Simulation summary

formula & system & method & remark & binding energy (positive if bound) relative to a free OH radical, charge 0 before and after [eV] & binding energy (positive if bound) relative to a free OH radical, Fermi level at the VBM of Si$_{0.75}$Ge$_{0.25}$ [eV] & E$_{b}$ relative to an isolated OH radical (positive if bound), E$_{F}$ at midgap of Si$_{0.75}$Ge$_{0.25}$ [eV] & OH binding energy (positive = bound), free-radical reference, Fermi level at the bottom of the Si$_{0.75}$Ge$_{0.25}$ conduction band [eV] \\
\hline
SiO$_{2}$ on Si$_{0.75}$Ge$_{0.25}$(001) pseudomorphic to Si & Si dangling bond (backed by two Si and one Ge, a centre of the Pb family) with added OH near the interface, 0.9 Å from interface 1 on the Si$_{0.75}$Ge$_{0.25}$ side & r2SCAN & one site in one model; the site was built around H, so may be tight; a lower structure may be missing; includes a wider rearrangement of the stack; not checked against measurements & 5.00 & 5.00 & 5.00 & 4.77 \\